Crystal  Symmetry  System  observed  Functional  Remark  Result
AlGaAsP  Cm  (010)-oriented surface, 11.8 Å thin film  -  r2SCAN  -  VBM depth below vacuum 5.57 eV
AlSb (aluminium antimonide)  F4̄3m  (110)-oriented surface, 19.8 Å thin film  -  LDA  doubtful: it includes the strain energy of another functional's geometry  surface energy γ 0.70 J/m^2
NaCl-type barium monotelluride  -  (110)-oriented surface, 9.8 Å thin film  BaTe (cubic, Fm-3m): electron affinity 1.43 eV (298 K)  HSE06  -  EA 2.21 eV
Zr₂LaKO₆  P4/mmm  -  -  PBE  -  lattice constant a 4.139 Å; unit cell dimension c 8.372 Å; ρ 5.284 g/cm^3; mean nearest-neighbour distance 2.238 Å; average nearest-neighbor distance around Zr (CN = 6) 2.092 Å
In4P3Sb  P-43m  -  -  B3LYP  -  calculated bandgap 1.02 eV
Zn₄Cd₆S₆Te₃Se  P1  -  -  Stillinger-Weber (force field)  -  Voigt–Reuss–Hill shear modulus 31.56 GPa; VRH-averaged elastic modulus E 81.69 GPa; maximum zone-centre vibrational frequency of the computational cell 435.3 1/cm; ΔE_mix vs. Cm Cd₃Zn₂S₃Se₂ and Cm Cd₃Zn₂S₃Te₂ -1.048 meV per atom; Poisson's ratio (Hill) 0.294; isotropic aggregate V_P 4.566 km s⁻¹
PtAuSn2  P-3m1  (11-20) surface, 6.4 Å film  -  PBE  -  electronic DOS in a window of about ±0.2 eV centered on the Fermi energy 0.589 states/eV per atom
Al₂CuCo  P4/mmm  -  -  PBE  -  elastic stiffness coefficient c12 101.0 GPa; elastic stiffness coefficient c13 123.0 GPa; elastic stiffness coefficient c33 167.6 GPa; elastic stiffness coefficient c44 113.3 GPa; maximum spin magnetic moment on a single atom 0.536 μB
ordered Mg₀.₅Cd₀.₅Te  R3m  neutral tellurium vacancy (V_Te) (next to 3 Cd and 1 Mg), 28-atom supercell, referenced to the pure elements  -  PET-OMat-S (machine-learned potential)  -  E_form 2.78 eV
L12 Pt₃Ti  -  -  -  PBEsol  -  calculated bandgap 0.00 eV
CoFe₂  R32  neutral iron-on-cobalt antisite (Fe_Co), 24-site supercell  -  PBEsol  -  electronic DOS in a window of about ±0.4 eV centered on the Fermi energy 1.511 states/eV per atom
18R-zinc monosulfide  R3m  copper substitutional on zinc (Cu_Zn) (site 6 of 6), dopant: Cu, 5.56%  -  PBEsol  doubtful  net magnetic moment of the simulation cell (spin only) 0.106 μB; maximum spin magnetic moment on a single atom 0.033 μB
MnNa₃CAsO₇  P2₁/m  -  -  PET-OMat-S (machine-learned potential)  -  maximum zone-centre vibrational frequency of the computational cell 1481 1/cm
TaSSe  -  chlorine substitutional on sulfur (Cl_S) in a sheet, 1 out of 12  -  PBEsol  -  E_vac − E_F 5.03 eV
Na₂CsBO₃  -  thin (100)-oriented layer, ca. 9 Å thick, outermost oxygen exchanged for selenium  -  PBE0@PBE  -  calculated bandgap 3.44 eV
Pt₆Si₂Ge  P6̄  -  -  r2SCAN  -  electronic DOS in a window of about ±0.4 eV centered on the Fermi energy 0.218 states/eV per atom
HfSnS2Se2  Pm  sheet, 1 layer  -  PET-OMat-S+D3(BJ) (machine-learned potential)  -  formation energy -0.85 eV/atom
wurtzite ZnO  P63mc  (10-10) surface, 11.4 Å film  electron affinity 4.6 eV (single crystal, (10-10) face, sputtered and annealed, extrapolated to time zero after annealing, ARUPS)  LDA  -  EA 5.35 eV
Ga₂NP  P3m1  carbon substitutional on nitrogen (C_N), 1 out of 9  -  PET-OMat-S (machine-learned potential)  -  ΔE_sub 1.62 eV
W₉Ge₆Si₁₀Sb₂  C2/m  far configuration  -  r2SCAN  -  electronic DOS in a window of about ±0.4 eV centered on the Fermi energy 0.209 states/eV per atom; E(pair) − E(isolated defects) -0.122 eV
hexagonal close-packed yttrium  -  (0001)-oriented surface, 13.9 Å thin film  -  MEAM (force field)  -  surface energy γ 1.66 J/m^2
Bi₅SbTe₅Se  P3m1  -  -  HSE06+D3(BJ)  doubtful: it includes the strain energy of another functional's geometry  ΔE_mix vs. P3m1 Bi₆Te₅Se and P3m1 Sb₆Te₅Se 8.601 meV per atom
Sr2HfSnO6  I4/m  (100) surface, 11.4 Å film  -  PBE  -  calculated lowest direct band-gap energy E_dir 2.660 eV
α-moly disilicide  -  (001)-oriented surface, 3.9 Å thin film  -  LDA  -  electronic DOS in a window of about ±0.2 eV centered on the Fermi energy 1.151 states/eV per atom